First-principles data

* am-InGaZnO₄, O atom (bonded to 2 In and 2 Ga; 3.37 Å from the defect) at an O vacancy (charge +2; the missing O was bonded to 2 In, 1 Ga and 1 Zn; nearest metals In at 2.3 Å, Zn at 2.4 Å, In at 2.5 Å, Ga at 2.8 Å and Zn at 3.3 Å): HSE06 on r²SCAN geometries (remark: such values missed their lab check; a learned potential made the glass) oxygen-17 quadrupolar coupling C_Q -2.43 MHz